DFT-LDA gives rhombohedral InGaO3 [R3c, #161] a calculated E_g of 1.69 eV. In the lab, InGaO3 (β-Ga2O3 type, C2/m) shows a band gap of 3.3 eV (approximate).
DFT-LDA predicts that marcasite-type FeSe2 [Pnnm] (+1.5% uniaxial strain along [001]) (remark: doubtful) has a lowest zone-centre optic mode frequency (negative when imaginary) of 155.6 cm⁻¹.
AM05 predicts that orthorhombic NbSiO4 [Cmmm, #65] has a volume of 9.7 Å^3/atom.
r2SCAN+D3(BJ) predicts that W4S5Se3 [Cm] (Cm order with 25% unlike pairs) has a mass per unit volume of 8.281 g/cm³, a mean NN distance of 2.436 angstrom, an a of 25.96 angstrom, a lattice parameter b of 3.217 angstrom, a lattice parameter c of 5.569 angstrom and an angle between the a and c axes of the conventional cell of 102.4 °.